Calculated properties

Task: estimate the AM05 result for FeCr2 (space group Fmmm, #69) (remark: doubtful: it includes the strain energy of another functional's geometry).
Answer: ΔHf 0.04 eV/atom

Task: estimate the HSE06 hybrid DFT result for Sn2SiSe3S (space group Cm, #8) (Cm order with 39% unlike pairs) (remark: doubtful: it relaxed to a cell whose proportions differ from the given one's by over 8%).
Answer: ΔHf -0.43 eV/atom

Q: What does SevenNet-0 (machine-learned potential) give for PbSn2Si5 (space group Cmm2, #35) (remark: doubtful: it relaxed to a cell whose proportions differ from the given one's by over 8%)?
A: The ΔHf is 0.22 eV/atom.

Task: estimate the LAK result for Ru3Cr (space group Pm-3m, #221).
Answer: ΔHf 0.27 eV/atom

Q: What does r²SCAN+D3(BJ) give for OF2 (space group P4_2/mnm, #136) (remark: doubtful)?
A: The ΔHf is 0.59 eV/atom.

Task: estimate the HSE06 hybrid DFT result for TiNbPt14 (space group P-1).
Answer: ΔHf -0.51 eV/atom

Q: What does vdW-DF-C09 give for NiIr2Mo3 (space group P-6m2, #187) (remark: doubtful: it includes the strain energy of another functional's geometry)?
A: The ΔHf is -0.09 eV/atom.

Task: estimate the MS-B86bl result for MnZr5Sb3 (space group P6_3/mcm, #193) (spins ferromagnetic) (remark: doubtful: it includes the strain energy of another functional's geometry).
Answer: ΔHf -0.66 eV/atom

Task: estimate the PET-OMat-S (machine-learned potential) result for SnGe12C3 (space group Pm, #6).
Answer: ΔHf 0.44 eV/atom

Task: estimate the PET-OMAD-S (machine-learned potential) result for Nb4Al3 (space group P6/mmm).
Answer: ΔHf -0.30 eV/atom

Q: What does rev-vdW-DF2 give for TiTa2W8 (space group C2/m) (remark: doubtful: it includes the strain energy of another functional's geometry)?
A: The ΔHf is -0.07 eV/atom.

Q: What does TM give for ReMoTe4 (space group Pmmn, #59) (remark: doubtful: it includes the strain energy of another functional's geometry)?
A: The ΔHf is -0.13 eV/atom.

Task: estimate the vdW-DF2 result for Co3Fe7 (space group P3m1, #156).
Answer: ΔHf 0.13 eV/atom

Task: estimate the HSE06 hybrid DFT result for BiAu3Na2RbP (space group R3m, #160).
Answer: ΔHf -0.40 eV/atom

Task: estimate the PET-OMat-S+D3(BJ) (machine-learned potential) result for CaLiH3 (space group Pm-3m, #221).
Answer: ΔHf -0.59 eV/atom

Q: What does r2SCAN meta-GGA give for AlRuCo7Ta3 (space group P3m1, #156)?
A: The ΔHf is -0.16 eV/atom.

Q: What does r2SCAN meta-GGA give for MoHf4Si3C8 (space group P3m1, #156)?
A: The ΔHf is -0.11 eV/atom.

Task: estimate the revTPSS result for Zr7AlN2 (space group Fm-3m) (remark: doubtful: it includes the strain energy of another functional's geometry).
Answer: ΔHf -0.85 eV/atom

Q: What does r2SCAN meta-GGA give for Pb6Se5 (space group C2/m, #12)?
A: The ΔHf is -0.51 eV/atom.

Q: What does HSE06 hybrid DFT give for Na2TaVS4 (space group P-6)?
A: The ΔHf is -1.24 eV/atom.

Task: estimate the HSE06+D3(BJ) result for Ta2Mo2S7Te (space group P3m1) (remark: doubtful: it includes the strain energy of another functional's geometry).
Answer: ΔHf -1.02 eV/atom

Q: What does DFT-LDA give for NiCo6Pt (space group P-6m2)?
A: The ΔHf is -0.03 eV/atom.

Q: What does revTPSS give for TlH3Cu2S2O10 (space group C2/m) (remark: doubtful: it includes the strain energy of another functional's geometry)?
A: The ΔHf is -0.95 eV/atom.

Task: estimate the r2SCAN meta-GGA result for PbNa2Ge2Te4 (space group C2/m, #12).
Answer: ΔHf -0.47 eV/atom

Task: estimate the HSE06+D3(BJ) result for Bi4CaO6Br2 (space group I4/mmm, #139).
Answer: ΔHf -1.52 eV/atom

Q: What does HSE06 hybrid DFT give for Hg4PbS3Te2 (space group I4/mmm, #139) (remark: doubtful: it includes the strain energy of another functional's geometry)?
A: The ΔHf is -0.10 eV/atom.

Q: What does r2SCAN meta-GGA give for RaSrCaFeS6 (space group F-43m) (spins ferromagnetic) (remark: doubtful: it includes the strain energy of another functional's geometry)?
A: The ΔHf is -1.27 eV/atom.

Q: What does MACE-MPA-0 (machine-learned potential) give for FeBSi (space group C2/m, #12)?
A: The ΔHf is -0.25 eV/atom.

Task: estimate the DFT (PBEsol) result for BeHg3S2Se2 (space group Cmm2, #35).
Answer: ΔHf -0.37 eV/atom

Q: What does HSE06 hybrid DFT give for Pt5Ir3 (space group P4/mmm, #123) (remark: doubtful: it includes the strain energy of another functional's geometry)?
A: The ΔHf is 0.08 eV/atom.

Task: estimate the WC result for CrNb3C3 (space group R3m, #160) (remark: doubtful: it includes the strain energy of another functional's geometry).
Answer: ΔHf -0.53 eV/atom

Q: What does OFR2 give for CoNi (space group Pnma) (remark: doubtful: it includes the strain energy of another functional's geometry)?
A: The ΔHf is -0.01 eV/atom.